With DD-PBE0 on HSE06 geometries, we obtain for Ag on Ti's site in tetragonal SrTiO3 (I4/mcm) (charge -1, spin 1, about C1 symmetry) (remark: some of the distortion may be the host's own) a sum of Ag atomic spin populations of 0.85 electrons, a sum of O atomic spin populations of 1.04 electrons, a sum of Sr atomic spin populations of -0.02 electrons and a sum of Ti atomic spin populations of 0.13 electrons.